Relaxed structures from a DFT study of (CH3)2NNH2 adsorbed on Mo(110) precovered with 2.7 CH2CHCH2 per nm²

They can include metastable forms and reference structures, such as a clean host or a free molecule. Learned potentials proposed many of the starting structures, and made any amorphous part.

A slab (C11H23Mo64N2), relaxed in rev-vdW-DF2 with the first 32 atoms held:
100
Lattice="10.9074 0 0 -3.6358 10.2836 0 0 0 25" pbc="T T F"
Mo 0 0 6
Mo 2.727 0 6
Mo 5.454 0 6
Mo 8.181 0 6
Mo -0.909 2.571 6
Mo 1.818 2.571 6
Mo 4.545 2.571 6
Mo 7.272 2.571 6
Mo -1.818 5.142 6
Mo 0.909 5.142 6
Mo 3.636 5.142 6
Mo 6.363 5.142 6
Mo -2.727 7.713 6
Mo 0 7.713 6
Mo 2.727 7.713 6
Mo 5.454 7.713 6
Mo 0.909 1.285 8.226
Mo 3.636 1.285 8.226
Mo 6.363 1.285 8.226
Mo 9.089 1.285 8.226
Mo 0 3.856 8.226
Mo 2.727 3.856 8.226
Mo 5.454 3.856 8.226
Mo 8.181 3.856 8.226
Mo -0.909 6.427 8.226
Mo 1.818 6.427 8.226
Mo 4.545 6.427 8.226
Mo 7.272 6.427 8.226
Mo -1.818 8.998 8.226
Mo 0.909 8.998 8.226
Mo 3.636 8.998 8.226
Mo 6.363 8.998 8.226
Mo -0.905 2.583 10.428
Mo 4.552 2.586 10.445
Mo -2.702 7.715 10.444
Mo 4.546 10.265 10.448
Mo 5.446 0.009 10.48
Mo 10.889 0.009 10.478
Mo 1.85 2.564 10.474
Mo 7.293 2.556 10.478
Mo 0.905 5.148 10.491
Mo 6.36 5.131 10.472
Mo 3.622 5.151 10.49
Mo 9.062 5.156 10.479
Mo 0.025 7.698 10.475
Mo 2.744 7.698 10.451
Mo 5.482 7.694 10.496
Mo -0.915 10.268 10.451
Mo 0.984 8.979 12.54
Mo 0.892 1.26 12.585
Mo 6.338 1.302 12.603
Mo 0.015 3.784 12.558
Mo 8.203 3.794 12.628
Mo 5.522 3.853 12.604
Mo 4.468 6.454 12.635
Mo 6.395 8.927 12.627
Mo -1.738 9.01 12.597
Mo 3.708 9.017 12.628
Mo 2.664 3.821 12.66
Mo 1.867 6.391 12.738
Mo -0.899 6.453 12.669
Mo 9.134 1.238 12.758
Mo 3.692 1.302 12.754
Mo 7.336 6.405 12.768
C 2.082 0.534 14.399
C 7.563 0.594 14.427
C 5.747 5.707 14.41
C 3.388 2.656 14.623
C 8.955 2.682 14.605
C 7.062 7.832 14.637
H 1.115 1.106 14.66
H 6.619 1.2 14.682
H 2.396 3.197 14.726
H 4.783 6.293 14.665
H 8.017 3.295 14.781
H 5.653 4.685 14.841
H 6.097 8.407 14.78
H 0.538 8.691 14.842
H -1.641 9.79 14.822
C 3.285 1.226 14.894
C 8.797 1.253 14.897
N -0.324 6.267 14.872
C 6.949 6.399 14.907
H 3.811 9.85 14.85
H -0.38 5.253 15.039
H -1.082 3.121 15.118
N 1.085 6.655 15.05
H 4.195 3.154 15.174
H 7.888 8.312 15.179
C 1.106 8.041 15.542
H 3.93 0.758 15.642
H 9.438 0.76 15.631
H -0.915 6.739 15.58
H 2.148 8.374 15.601
H 1.64 4.741 15.736
H 7.573 5.919 15.668
C 1.726 5.786 16.059
H 2.791 6.05 16.111
H 0.627 8.108 16.542
H 1.252 5.924 17.05

A slab (C11H23Mo64N2), relaxed in rev-vdW-DF2 with the first 32 atoms held:
100
Lattice="10.9074 0 0 -3.6358 10.2836 0 0 0 25" pbc="T T F"
Mo 0 0 6
Mo 2.727 0 6
Mo 5.454 0 6
Mo 8.181 0 6
Mo -0.909 2.571 6
Mo 1.818 2.571 6
Mo 4.545 2.571 6
Mo 7.272 2.571 6
Mo -1.818 5.142 6
Mo 0.909 5.142 6
Mo 3.636 5.142 6
Mo 6.363 5.142 6
Mo -2.727 7.713 6
Mo 0 7.713 6
Mo 2.727 7.713 6
Mo 5.454 7.713 6
Mo 0.909 1.285 8.226
Mo 3.636 1.285 8.226
Mo 6.363 1.285 8.226
Mo 9.089 1.285 8.226
Mo 0 3.856 8.226
Mo 2.727 3.856 8.226
Mo 5.454 3.856 8.226
Mo 8.181 3.856 8.226
Mo -0.909 6.427 8.226
Mo 1.818 6.427 8.226
Mo 4.545 6.427 8.226
Mo 7.272 6.427 8.226
Mo -1.818 8.998 8.226
Mo 0.909 8.998 8.226
Mo 3.636 8.998 8.226
Mo 6.363 8.998 8.226
Mo 4.549 2.564 10.437
Mo 9.992 2.575 10.442
Mo 3.641 5.128 10.449
Mo -2.715 7.698 10.448
Mo 0.001 -0.001 10.491
Mo 2.737 0.008 10.467
Mo 5.454 0.003 10.474
Mo 1.804 2.567 10.473
Mo 7.279 2.561 10.467
Mo -1.799 5.133 10.482
Mo 0.914 5.133 10.465
Mo 6.362 5.155 10.461
Mo -0.014 7.723 10.468
Mo 2.724 7.703 10.452
Mo 5.465 7.723 10.459
Mo 4.53 10.277 10.471
Mo 0.885 1.326 12.591
Mo 6.316 1.38 12.644
Mo 8.22 3.814 12.592
Mo 2.767 3.891 12.616
Mo 5.508 3.863 12.611
Mo -0.899 6.441 12.604
Mo 1.817 6.445 12.577
Mo 7.262 6.404 12.621
Mo 0.964 8.935 12.633
Mo 6.391 8.938 12.598
Mo 3.637 9.024 12.644
Mo 9.096 1.237 12.744
Mo 3.636 1.29 12.651
Mo -0.009 3.867 12.719
Mo 4.53 6.424 12.697
Mo -1.819 9.032 12.738
C 2.164 0.431 14.387
C 3.082 5.566 14.366
C 5.093 9.812 14.38
C 7.785 1.825 14.547
C 5.565 5.428 14.489
C -0.499 8.431 14.53
H 3.017 4.431 14.604
H 4.072 9.34 14.645
H 3.173 0.925 14.653
H 6.74 1.406 14.726
H 5.508 4.306 14.687
H 0.541 8.873 14.699
H 1.35 1.079 14.805
H 2.187 6.074 14.81
C 4.344 6.151 14.838
H 5.886 9.135 14.797
C 8.864 0.903 14.881
C -1.586 9.335 14.875
H 7.838 2.822 15.02
H 6.493 5.823 14.951
H -0.524 7.431 14.996
H 1.148 3.55 15.072
N 0.148 3.799 15.054
H 8.945 5.257 15.248
H -0.364 2.966 15.405
H 4.343 6.969 15.565
H -2.36 9.058 15.596
H 9.601 1.124 15.662
N -0.027 4.915 15.967
C -1.45 5.092 16.213
H 9.006 4.206 16.718
H -1.595 5.974 16.852
H 1.769 4.539 16.996
C 0.696 4.654 17.209
H 0.328 3.74 17.727
H 0.567 5.514 17.88

A slab (C11H23Mo64N2), relaxed in rev-vdW-DF2 with the first 32 atoms held:
100
Lattice="10.9074 0 0 -3.6358 10.2836 0 0 0 25" pbc="T T F"
Mo 0 0 6
Mo 2.727 0 6
Mo 5.454 0 6
Mo 8.181 0 6
Mo -0.909 2.571 6
Mo 1.818 2.571 6
Mo 4.545 2.571 6
Mo 7.272 2.571 6
Mo -1.818 5.142 6
Mo 0.909 5.142 6
Mo 3.636 5.142 6
Mo 6.363 5.142 6
Mo -2.727 7.713 6
Mo 0 7.713 6
Mo 2.727 7.713 6
Mo 5.454 7.713 6
Mo 0.909 1.285 8.226
Mo 3.636 1.285 8.226
Mo 6.363 1.285 8.226
Mo 9.089 1.285 8.226
Mo 0 3.856 8.226
Mo 2.727 3.856 8.226
Mo 5.454 3.856 8.226
Mo 8.181 3.856 8.226
Mo -0.909 6.427 8.226
Mo 1.818 6.427 8.226
Mo 4.545 6.427 8.226
Mo 7.272 6.427 8.226
Mo -1.818 8.998 8.226
Mo 0.909 8.998 8.226
Mo 3.636 8.998 8.226
Mo 6.363 8.998 8.226
Mo 5.438 -0.001 10.427
Mo 3.633 5.14 10.447
Mo 9.067 5.138 10.438
Mo -3.613 10.269 10.424
Mo 2.714 0.015 10.468
Mo 1.83 2.578 10.458
Mo 4.545 2.578 10.49
Mo 7.258 2.572 10.477
Mo 9.995 2.572 10.483
Mo 6.368 5.124 10.493
Mo 0.908 5.15 10.487
Mo -2.724 7.709 10.488
Mo 0.011 7.701 10.458
Mo 2.745 7.704 10.465
Mo 5.463 7.699 10.451
Mo 4.559 10.28 10.47
Mo 3.699 1.218 12.627
Mo 9.121 1.247 12.576
Mo 6.377 1.275 12.649
Mo -0.057 3.873 12.566
Mo 2.714 3.854 12.649
Mo 7.384 6.432 12.61
Mo 4.538 6.459 12.643
Mo -1.783 8.996 12.598
Mo 0.95 8.998 12.55
Mo 3.601 9.026 12.571
Mo 0.918 1.307 12.716
Mo 5.395 3.94 12.672
Mo -0.865 6.426 12.679
Mo 1.835 6.44 12.693
Mo 6.344 8.998 12.721
Mo 8.142 3.816 12.807
C 1.222 2.963 14.336
C 7.864 1.989 14.394
C 4.872 8.123 14.364
C 2.24 0.728 14.532
C 7.352 7.997 14.542
H 6.87 1.44 14.635
H 2.23 3.463 14.611
H 4.737 7.008 14.642
H 3.263 1.201 14.71
H 0.379 3.594 14.733
C 6.703 4.14 14.673
H 7.327 6.885 14.729
H 8.685 1.349 14.804
H 5.731 3.556 14.767
H 3.981 8.677 14.762
H 0.454 8.8 14.814
C 1.119 1.596 14.855
C 7.881 3.347 14.945
N -0.336 6.373 14.919
C 6.123 8.713 14.86
H -2.643 8.397 15.016
H -1.407 10.028 15.024
H -0.394 5.361 15.092
N 1.064 6.79 15.101
H 6.619 5.086 15.214
C 1.034 8.193 15.541
H 0.361 1.323 15.595
H -0.939 6.845 15.617
H 2.057 8.577 15.608
H 6.104 9.523 15.595
H 8.592 3.619 15.732
H 1.703 4.931 15.889
C 1.726 5.992 16.153
H 2.776 6.31 16.206
H 0.536 8.28 16.53
H 1.238 6.151 17.134

A slab (C11H23Mo64N2), relaxed in rev-vdW-DF2 with the first 32 atoms held:
100
Lattice="10.9074 0 0 -3.6358 10.2836 0 0 0 25" pbc="T T F"
Mo 0 0 6
Mo 2.727 0 6
Mo 5.454 0 6
Mo 8.181 0 6
Mo -0.909 2.571 6
Mo 1.818 2.571 6
Mo 4.545 2.571 6
Mo 7.272 2.571 6
Mo -1.818 5.142 6
Mo 0.909 5.142 6
Mo 3.636 5.142 6
Mo 6.363 5.142 6
Mo -2.727 7.713 6
Mo 0 7.713 6
Mo 2.727 7.713 6
Mo 5.454 7.713 6
Mo 0.909 1.285 8.226
Mo 3.636 1.285 8.226
Mo 6.363 1.285 8.226
Mo 9.089 1.285 8.226
Mo 0 3.856 8.226
Mo 2.727 3.856 8.226
Mo 5.454 3.856 8.226
Mo 8.181 3.856 8.226
Mo -0.909 6.427 8.226
Mo 1.818 6.427 8.226
Mo 4.545 6.427 8.226
Mo 7.272 6.427 8.226
Mo -1.818 8.998 8.226
Mo 0.909 8.998 8.226
Mo 3.636 8.998 8.226
Mo 6.363 8.998 8.226
Mo 1.814 2.591 10.424
Mo 7.266 2.574 10.45
Mo 2.722 0.001 10.471
Mo 8.168 0.011 10.467
Mo -0.898 2.565 10.46
Mo 4.551 2.555 10.457
Mo 3.618 5.147 10.48
Mo 6.343 5.145 10.476
Mo 0.896 5.166 10.48
Mo 9.071 5.154 10.471
Mo -2.712 7.707 10.483
Mo 0.011 7.687 10.461
Mo 2.728 7.707 10.468
Mo 5.456 7.695 10.463
Mo 1.819 10.28 10.462
Mo 7.268 10.278 10.462
Mo 3.586 1.359 12.574
Mo 9.071 1.375 12.613
Mo -0.012 3.817 12.56
Mo 8.169 3.825 12.576
Mo 2.735 3.864 12.577
Mo 5.441 3.873 12.63
Mo -1.763 8.943 12.597
Mo 0.928 9.034 12.61
Mo 3.723 9.012 12.647
Mo 6.404 9.039 12.605
Mo 6.347 1.249 12.746
Mo 0.932 1.262 12.729
Mo -0.892 6.418 12.703
Mo 1.854 6.438 12.716
Mo 4.507 6.543 12.68
Mo 7.253 6.381 12.768
C 4.763 0.453 14.333
C 6.933 4.598 14.371
C -3.032 9.879 14.37
C -0.312 1.895 14.548
C 7.183 0.081 14.625
H 5.922 4.094 14.623
C 5.865 6.792 14.636
H 6.853 9.447 14.636
H 0.907 9.621 14.557
H 3.889 1.036 14.734
H 9.56 1.502 14.736
H 4.871 6.242 14.75
H 3.349 9.248 14.717
H 7.743 3.924 14.77
H -2.24 9.182 14.768
C 6.031 0.911 14.896
C 0.773 0.97 14.863
H 1.289 4.163 14.936
C 7.011 5.957 14.914
N -0.202 6.362 14.922
H -0.259 2.893 15.012
N 1.262 6.272 15.094
H -0.47 7.342 15.107
H 8.095 0.334 15.173
H 5.815 7.75 15.163
H 1.557 1.216 15.584
H 6.062 1.724 15.627
C 1.597 4.947 15.647
H -0.674 5.754 15.61
H 7.737 6.216 15.693
H 1.418 8.283 15.736
H 2.689 4.893 15.755
H 2.815 7.246 16.106
C 1.718 7.283 16.069
H 1.111 4.799 16.635
H 1.3 7.077 17.073

A slab (C11H23Mo64N2), relaxed in rev-vdW-DF2 with the first 32 atoms held:
100
Lattice="10.9074 0 0 -3.6358 10.2836 0 0 0 25" pbc="T T F"
Mo 0 0 6
Mo 2.727 0 6
Mo 5.454 0 6
Mo 8.181 0 6
Mo -0.909 2.571 6
Mo 1.818 2.571 6
Mo 4.545 2.571 6
Mo 7.272 2.571 6
Mo -1.818 5.142 6
Mo 0.909 5.142 6
Mo 3.636 5.142 6
Mo 6.363 5.142 6
Mo -2.727 7.713 6
Mo 0 7.713 6
Mo 2.727 7.713 6
Mo 5.454 7.713 6
Mo 0.909 1.285 8.226
Mo 3.636 1.285 8.226
Mo 6.363 1.285 8.226
Mo 9.089 1.285 8.226
Mo 0 3.856 8.226
Mo 2.727 3.856 8.226
Mo 5.454 3.856 8.226
Mo 8.181 3.856 8.226
Mo -0.909 6.427 8.226
Mo 1.818 6.427 8.226
Mo 4.545 6.427 8.226
Mo 7.272 6.427 8.226
Mo -1.818 8.998 8.226
Mo 0.909 8.998 8.226
Mo 3.636 8.998 8.226
Mo 6.363 8.998 8.226
Mo 4.548 2.563 10.439
Mo 9.991 2.576 10.441
Mo 3.641 5.126 10.448
Mo -2.714 7.698 10.447
Mo 0.001 0 10.487
Mo 2.736 0.009 10.467
Mo 5.452 0.003 10.475
Mo 1.801 2.57 10.476
Mo 7.278 2.561 10.466
Mo -1.798 5.131 10.485
Mo 0.914 5.132 10.469
Mo 6.363 5.154 10.461
Mo -0.012 7.723 10.468
Mo 2.726 7.703 10.451
Mo 5.466 7.723 10.455
Mo 4.53 10.277 10.47
Mo 0.877 1.331 12.585
Mo 6.312 1.377 12.646
Mo 8.227 3.813 12.594
Mo 2.767 3.899 12.62
Mo 5.514 3.86 12.61
Mo -0.894 6.441 12.607
Mo 7.267 6.405 12.621
Mo 1.819 6.454 12.58
Mo 0.959 8.933 12.636
Mo 6.391 8.936 12.594
Mo 3.637 9.023 12.64
Mo 9.088 1.23 12.735
Mo 3.632 1.29 12.652
Mo -0.005 3.874 12.741
Mo 4.537 6.422 12.69
Mo -1.822 9.033 12.736
C 2.149 0.433 14.381
C 3.112 5.581 14.36
C 5.092 9.796 14.379
C 7.778 1.802 14.549
C 5.591 5.435 14.475
C -0.523 8.431 14.534
H 3.014 4.459 14.623
H 4.07 9.319 14.633
H 3.151 0.934 14.659
H 6.732 1.377 14.718
H 5.535 4.315 14.685
H 0.519 8.856 14.715
H 1.32 1.075 14.786
H 2.231 6.14 14.785
C 4.375 6.166 14.828
H 5.886 9.12 14.796
C 8.853 0.882 14.877
H 6.524 5.833 14.928
C -1.609 9.339 14.872
H 7.846 2.791 15.03
H -0.575 7.43 14.997
H 0.936 3.147 15.117
N 0.262 3.924 15.078
H 0.794 4.777 15.34
H 8.921 5.13 15.271
H 9.628 1.159 15.594
H 4.38 6.983 15.554
H -2.387 9.067 15.591
N -0.743 3.658 16.09
C -1.564 4.846 16.251
H -0.978 5.71 16.647
H 8.528 4.625 16.954
H 0.514 2.381 17.194
C -0.089 3.29 17.342
H 0.571 4.099 17.728
H -0.861 3.075 18.094
